Calculated properties

We ran one-shot HSE06 on r2SCAN+rVV10 orbitals and geometries on a free-standing (-101) film of 8 cation layers cut from monoclinic (P21/c) HfO2 (2×1 cell, bare) (remark: not checked against measurements) and found that its E_surf (mean of both faces) is 1.47 J/m^2 and its total energy relative to the bulk m-phase (P21/c) is 398.6 meV per cation.